With HSE06 ΔSCF on r²SCAN+rVV10 geometries, we obtain for a C atom (bonded to 3 H and C; one of 3 alike) of intact adsorbed AlEt3 on amorphous Si3N4 with 4.3 NH2 and 4.3 NH per nm² (coverage 0.86 per nm²) (remark: not checked against measurements; one small patch, and a learned potential made the glass; the surface is metastable, as it has a lower form) a core-level C 1s binding-energy shift (relative to C bonded to 3 H and C in gaseous AlEt3) of -2.20 eV. Calculations on the ligand-exchange pathway from TiI4 + Zn(C2H5)2 to Ti(C2H5)I3 + Zn(C2H5)I in the gas phase with transition-state theory with Eckart tunneling on ωB97M-V//ωB97X-D3(BJ) (remark: not checked against measurements; part of the path wasn't followed, so the barrier may be higher; overstated, as the saddle lies below the reactants) yield a log10 of the rate constant in cm³ molecule⁻¹ s⁻¹ (100 °C, high-pressure limit) of -15.0, a log10 of the rate constant in cm³ molecule⁻¹ s⁻¹ (200 °C, high-pressure limit) of -15.1, a log10 of the rate constant in cm³ molecule⁻¹ s⁻¹ (300 °C, high-pressure limit) of -15.1 and a log10 of the rate constant in cm³ molecule⁻¹ s⁻¹ (400 °C, high-pressure limit) of -15.1. With r²SCAN on HSE06 geometries, we obtain for an O_i-O_i pair in β-Ga2O3 (charge -1, spin 1/2, about Ci symmetry, nucleus: O with 1 O at 1.30 Å and 1 Ga at 1.97 Å, part of the defect and with the most spin, mean of 2 alike) (remark: this charge is never the stable one; in a test radical the isotropic part was over 25% off the all-electron value) an isotropic ¹⁷O hyperfine coupling a of -61.6 MHz and an axial ¹⁷O hyperfine coupling b (A∥ = a + 2b) of -78.7 MHz. With CCSD(T)//ωB97X-D3(BJ), we obtain for the bimolecular gas-phase abstraction step SiCl3 + TaF5 → SiCl3F + TaF4 (remark: the same calculation in ωB97M-V missed its lab check on transition metals' reaction enthalpies; strong spin-orbit coupling is left out) a reaction enthalpy at 298 K of -67.4 kJ/mol. With HISS, we obtain for an O vacancy near the interface of amorphous Al2O3 on amorphous InGaZn4O7 (4.1 Å into the amorphous Al2O3 from interface 1, at a site bonded to 3 Al, Fermi level at the VBM of amorphous InGaZn4O7, against O2 molecules) (remark: one site in one model; the defect moves or rebonds away from this site; not converged with the cell's size; a lower structure may be missing; not checked against measurements) a formation energy (charge +2) of -2.59 eV. Calculations on the reaction AlH3(N(CH3)3)* → AlH3* + N(CH3)3* on Ir(111) precovered with 11.6 Al per nm² (1.03 nm² cell) with harmonic transition-state theory on r²SCAN+rVV10//rev-vdW-DF2 (remark: the same calculation in rev-vdW-DF2 missed its lab check on clean surfaces' barriers; the barrier may be too high, as the path starts above the reactants' lowest state; the saddle has no imaginary mode on a rigid slab; the search may have missed a lower arrangement of the layer; may be too fast, as any rise to the separated fragments isn't counted) yield a log10 of the reaction probability per collision from the gas (300 °C) of 0.0. Calculations on O vacancy in amorphous SiO2 stack with TiN(001) electrodes and 1.7 extra O per nm² (site in the amorphous SiO2 film with 2 Si bonds, 8.3 Å from the electrode's outermost plane at interface 2, 8.6×10¹³ cm⁻²) with LAK (remark: one site in one model) yield a charge state at the electrode's Fermi level of 0.00 e and a number of Bader electrons that the electrode gains from the defect of 0.00. Calculations on Nb5Pd4As4 [I4/m] (DFT-r2SCAN optimised crystal structure) with PBEsol + Boltzmann transport with a constant mean free path (remark: not checked against measurements) yield a transverse orbital magnetoresistance Δρ/ρ (averaged over three axes, with field times mean free path at 100 T nm) of 2.3 %, a transverse orbital magnetoresistance Δρ/ρ (averaged over three axes, with field times mean free path at 1000 T nm) of 66 %, a longitudinal orbital magnetoresistance Δρ/ρ (averaged over three axes, with field times mean free path at 100 T nm) of 0.89 % and a longitudinal orbital magnetoresistance Δρ/ρ (averaged over three axes, with field times mean free path at 1000 T nm) of 20 %.